Computed values

* NbSrAsO6 (P312): SCAN hole mass (harmonic mean over directions) 5.776 m_e
* SnSi4C5 (R3m), +1% biaxial strain in the (0001) plane, other dimensions held: DFT (PBE) hole mass (harmonic mean over directions) 0.613 m_e, energy relative to the unstrained cell 3.459 meV/atom, mean in-plane stress, positive in tension 4.767 GPa
* MoS2, two-dimensional crystal: non-SCC DFTB+LJ (tight binding) hole mass (harmonic mean over directions) 0.695 m_e
* ZrSiC2 (P6_3mc), +0.75% biaxial strain in the (0001) plane: DFT-LDA hole mass (harmonic mean over directions) 0.801 m_e
* ZrSi3O8 (Cmmm): DFT-LDA hole mass (harmonic mean over directions) 1.676 m_e
* GaCuSiO4 (Cc), +1% biaxial strain in the (001) plane: DFT (PBE) hole mass (harmonic mean over directions) 3.123 m_e, energy relative to the unstrained cell 1.094 meV/atom, mean in-plane stress, positive in tension 1.466 GPa
* GeBiSb3Te7 (P3m1): DFT (PBE) (remark: doubtful: the gap is so narrow that the bands may be inverted) hole mass (harmonic mean over directions) 0.035 m_e
* theta-Al2O3: DFT (PBE) hole mass (harmonic mean over directions) 4.517 m_e
* PbZrBa2O6 (P4/mmm): rSCAN (remark: doubtful) hole mass (harmonic mean over directions) 0.586 m_e
* Al2GeSiO7 (Cm), +1% biaxial strain in the (001) plane: rev-vdW-DF2 (remark: doubtful) hole mass (harmonic mean over directions) 2.049 m_e
* InPb2SbO6 (P4/mmm): PBEsol+U (remark: doubtful) hole mass (harmonic mean over directions) 0.687 m_e
* hexagonal CrSi2: revPBE hole mass (harmonic mean over directions) 1.092 m_e; vs measured: hole mass 5 m_e (C40, density-of-states, approximate)
* Mo2Se3Te (Imm2), -1.5% biaxial strain in the (010) plane: r²SCAN+rVV10 (remark: doubtful) hole mass (harmonic mean over directions) 0.882 m_e
* ZnCdSe2 (P-4m2), +3% biaxial strain in the (001) plane: AM05 hole mass (harmonic mean over directions) 0.189 m_e
* HgZnSe2 (P3m1): r2SCAN meta-GGA (remark: doubtful: the gap is so narrow that the bands may be inverted) hole mass (harmonic mean over directions) 0.083 m_e
* Cu3BrI2 (Cc): GFN1-xTB (tight binding) hole mass (harmonic mean over directions) 1.157 m_e, shear modulus (Hill average) 15.54 GPa, Young's modulus (Hill average) 42.38 GPa, highest zone-centre vibration of the computed cell 189.6 cm⁻¹, energy relative to the Imm2 order 0.115 meV/atom